formula & space group & functional & G$_{Hill}$ [GPa] & Hill-averaged Young's modulus [GPa] & elastic stiffness constant C$_{11}$ [GPa] & elastic stiffness constant C$_{12}$ [GPa] & elastic stiffness constant C$_{13}$ [GPa] & elastic stiffness constant C$_{33}$ [GPa] \\
\hline
trigonal Ta$_2$W$_3$Co$_4$ & P$\bar{3}$m1 & PET-OMat-S (machine-learned potential) & 45.27 & 127.2 & 325.8 & 195.8 & 153.8 & 356.9 \\